HSE gives Mn on Ga's site next to Zn on Ga's site in wurtzite GaN (P63mc) (charge +1, spin 1, about Cs symmetry, nucleus: Ga with 4 N at 1.93 to 2.03 Å, 3.2 Å from the atom with the most spin) a ⁶⁹Ga quadrupole coupling constant of 26.2 MHz, a ηQ of 0.02, a Voronoi atomic spin population ρ of 0.007 electrons, a s-projected spin magnetization within the atom's PAW sphere of 0.003 electrons, a site-projected net spin of p character (PAW sphere) of 0.005 electrons and a d-projected spin magnetization within the atom's PAW sphere of -0.001 electrons.